crystal; space group; system; theory; remark; result
gas-phase dissociative electron attachment e⁻ + InMe2(NiPr2) → InMe2⁻ + NiPr2; -; -; r²SCAN-D4//ωB97X-D3(BJ); not checked against measurements; thermodynamic threshold energy at 0 K 1.21 eV
V_O near the a-Al₂O₃/a-InGaZnO₄ interface; -; 6.4 Å into the amorphous InGaZnO4 from interface 1, at a site bonded to 2 In + 2 Zn; TASK; "one site in one model; a metastable level in HSE06; the glass itself may hold the carrier; the same calculation in HSE06 missed its lab check"; Fermi level above the amorphous InGaZnO₄ VBM at which charge states +1 and 0 have equal formation energy 1.68 eV
bulk NiCl2; R-3m; etch reaction NiCl2(s) + 2 Htfac(g) → Ni(tfac)2(g) + 2 HCl(g) (tfac = trifluoroacetylacetonate); RPBE//r²SCAN+rVV10; "only r2SCAN+rVV10 has a lab check's verdict; another spin state is close in energy"; overall reaction energy, normalized per atom removed 0.55 eV
single-atom Cs on a free-standing graphene monolayer with a 4-atom vacancy (central C + 3 first neighbours); -; at the transition state for passing through; r²SCAN+rVV10; -; "atom–sheet distance, measured from the sheet's mid-plane 0.12 Å; net atomic charge of Cs from Bader analysis 0.90 e; d_min(Cs–C) 2.51 Å; deformation energy of the sheet 4.09 eV"
low-density a-InGaZnO₄ (ρ = 4.75 g/cm³); -; "O atom (bonded to 2 Ga and 1 Zn; 3.48 Å from the defect) at interstitial H (charge +1; as a hydroxyl; nearest metals Ga at 2.3 Å, Ga at 2.6 Å, In at 2.7 Å, Ga at 2.9 Å and Ga at 3.1 Å)"; LAK on r²SCAN geometries; "such values missed their lab check; a learned potential made the glass; includes a lasting rearrangement of the glass"; C_Q(¹⁷O) 5.63 MHz
C₂H₄ on an otherwise clean Cu(111) surface; -; coverage 1.14 per nm², intact; rev-vdW-DF2; the same calculation in r2SCAN+rVV10 missed its lab check; adsorbate binding energy E_b (more negative = stronger binding) -0.43 eV
CH4 adsorbed on hydroxylated bixbyite In2O3(111), with 3.4 bridging OH per nm²; -; coverage 0.56 per nm², intact; rev-vdW-DF2//r²SCAN+rVV10; not checked against measurements; adsorbate binding energy E_b (more negative = stronger binding) -0.21 eV
Si₀.₅Ge₀.₅(100)-(2×1) with its dimer atoms each bearing one Cl; -; "etch step (*Ge)2GeCl2 + HCl(g) → (*Ge)GeCl3 + *GeH (HCl breaking the Ge-Ge back bond; once the site has reacted with 1 Cl2), at a site where one Ge atom starts bonded to Cl at 2.14, Cl at 2.25, Ge at 2.43, Ge at 2.53 Å, 1.22 nm² cell"; rev-vdW-DF2//r²SCAN+rVV10; "r2SCAN+rVV10 missed its lab check on barriers; includes the strain of a crowded layer; one random arrangement of the alloy"; "activation energy E_a, referenced to the adsorbed state 1.06 eV; transition state energy with respect to the separated reactants 0.76 eV; reverse reaction barrier 1.31 eV"
amorphous Ta₂O₅ network; -; reaction Ta-O + H2O → Ta-OH + H-O of one molecule with one Ta-O bond, at one 2.06 Å bond picked for a low transition state, with the attacked Ta bonded to 5 O, and the leaving O to 2 Ta at an angle of 139° to the bond; PBE0-D3(BJ) on r²SCAN+rVV10 geometries; "barely checked against measurements; a learned potential made the glass; other bonds change too; probably about 0.2 eV too low, to judge by coupled cluster on molecules; the search is unsure in glasses with a metal; includes the molecule's move from another atom, where it may react more easily; the attacked bond doesn't fully break"; barrier height from the molecule's lowest-energy configuration adjacent to the bond 0.43 eV
bare Pt(111) surface; -; "tetrakis(dimethylamido)hafnium adsorbed on a full inhibitor layer of aniline (bound by aniline → aniline*; 1.8 per nm²), 1.67 nm² cell, gas at 10 Pa"; transition-state theory on r²SCAN+rVV10; "not checked against measurements; with estimated vibrations"; common logarithm of the fraction of sites occupied by the intact molecule at equilibrium at 250 °C, disregarding reactions -6.5
Ge migration along the Σ5 (210)[001] symmetric tilt grain boundary in fcc Al; -; -; RPBE; the same calculation in r2SCAN missed its lab check; "excess energy of Ge on a substitutional site over the most favorable Ge configuration there 0.00 eV; energy of substitutional Ge paired with an Al-site vacancy, relative to the lowest-energy Ge state there 0.35 eV; Ge interstitial(cy) energy relative to the Ge ground-state configuration there 0.19 eV"
V_O near the a-Al₂O₃/a-InGaZn₄O₇ interface; -; 0.2 Å into the amorphous Al2O3 from interface 1; DFT-HSE06; "one site in one model; shallow levels aren't counted; a nearby site is lower; a lower state of another sort isn't counted; a lower structure may be missing"; Fermi-level-independent charge state in the band gap of amorphous InGaZn₄O₇ 2 e
Al₃Sc; Pm3̄m; isolated 0.72 nm thick (110) slab, 5 atomic layers, both faces Al-terminated, with 4.2 F atoms/nm² adsorbed in an ordered layer on the top face; DFT-r2SCAN; -; "optimized spacing between layers 1 and 2, counted from the top surface 1.395 Å; optimized spacing between layers 2 and 3, counted from the top surface 1.481 Å; optimized spacing between layers 3 and 4, counted from the top surface 1.509 Å"
reaction MoO(EtCp)* → Mo(EtCp)* + O* on Mo(110); -; -; harmonic transition-state theory on rev-vdW-DF2; this method missed its lab check on barriers; "log10(k_1/s⁻¹), forward step, T = 200 °C 3.9; log10(k_1/s⁻¹), forward step, T = 300 °C 5.6; log10(k_1/s⁻¹), forward step, T = 400 °C 6.7; log10 of the reverse rate constant in s⁻¹ at 300 °C, per site at unit coverages 5.3"
As substituting for Si at the (103)[010] symmetric tilt grain boundary in C11b WSi2; -; one solute atom per 1.00 nm²; RPBE; not checked against measurements; impurity segregation energy at the most favourable site with respect to a substitutional lattice site in bulk WSi₂ (negative = exothermic) -0.35 eV
free-standing (100) slab of polar orthorhombic (Pca21) Hf₀.₅Zr₀.₅O₂ with 6 cation layers; -; polar axis c, Hf and Zr in alternate planes, bare; r²SCAN+rVV10; not checked against measurements; "cation-plane spacing d(1–2), numbered inwards from the face at the positive end of the polarisation 2.652 Å; cation-plane spacing d(2–3), numbered inwards from the face at the positive end of the polarisation 2.646 Å; cation-plane spacing d(3–4), numbered inwards from the face at the positive end of the polarisation 2.638 Å; cation-plane spacing d(4–5), numbered inwards from the face at the positive end of the polarisation 2.646 Å; cation-plane spacing d(5–6), numbered inwards from the face at the positive end of the polarisation 2.663 Å"
single gas-phase pair of neutral Cd and Te atoms; -; lowest electronic state found, spin-unrestricted; scalar-relativistic r²SCAN; -; number of unpaired electrons (n_α − n_β) at r = 2.6 Å 0.00
NbSi2; P6222; randomly placed Nb vacancies, 5.8 per 100 lattice sites, or 17% of the Nb sites; r²SCAN on PBEsol geometries; -; "approximate percentage of the projected density of states at E_F on Nb atoms 76 %; approximate percentage of the projected density of states at E_F on Si atoms 24 %"
alpha-quartz SiO₂; P3₂21; complex of phosphorus at the silicon position and tin at the silicon position (P_Si–Sn_Si), charge +1, C1 symmetry; RPBE at r²SCAN's lattice; -; interatomic distance d_P–O from the defect P, averaged over 4 adjacent O atoms 1.553 Å
single gas-phase pair of neutral Cr and Ir atoms; -; lowest electronic state found, head-on collision, by centre-of-mass energy; scalar-relativistic Hartree-Fock; "not checked against measurements; lacks spin-orbit coupling, which matters here"; "turning-point distance for a collision energy of 3 eV 1.939 Å; turning-point distance for a collision energy of 10 eV 1.596 Å; turning-point distance for a collision energy of 30 eV 1.322 Å; turning-point distance for a collision energy of 100 eV 1.071 Å"
H at the (101̄1)[12̄10] symmetric tilt boundary in hexagonal close-packed Ru; -; interstitial, 2.53 solute atoms per nm²; DFT-r2SCAN; -; "closest H-Ru approach 1.91 Å; Bader charge of the H solute -0.23 e; Δδ_n (normal expansion, relative to clean GB) 0.03 Å"
amorphous Zr₂Al₂O₇ network; -; one He atom, at one cell's lowest site, centred 2.18 Å from the nearest atom of the undisturbed glass, closest contact He to O 2.32 Å, at rest; r²SCAN+rVV10; a learned potential made the glass; "Bader effective charge of helium -0.04 e; largest atomic displacement u_max (glass atoms only) 0.15 Å; strain energy stored in the glass 0.06 eV"
the reaction Rh(C2H4)2(Cp)* → Rh(cyclo[CCHCHCHCH])(C2H4)2* + H* on Rh(111); -; -; harmonic transition-state theory on RPBE//rev-vdW-DF2; the reactant is unbound in this method, so this means little; "log10(k_1/s⁻¹), forward step, T = 200 °C 8.0; log10(k_1/s⁻¹), forward step, T = 300 °C 8.9; log10(k_1/s⁻¹), forward step, T = 400 °C 9.5"
N on O's site in amorphous In-Ga-Zn oxide (In:Ga:Zn = 3:1:1); -; at an O site originally bonded to Zn at 1.96 Å, Zn at 2.06 Å, In at 2.08 Å, Zn at 2.14 Å; HSE06 (relaxed in HSE06); "a learned potential made the glass; not checked against measurements, and a related check on crystals missed; one site in one model"; "E_CBM - E(+/0) 0.51 eV; E_CBM - E(0/-) 0.14 eV; E(+/-) - E_VBM 2.16 eV; E(+/0) - E_VBM 1.97 eV; E(0/-) - E_VBM 2.34 eV"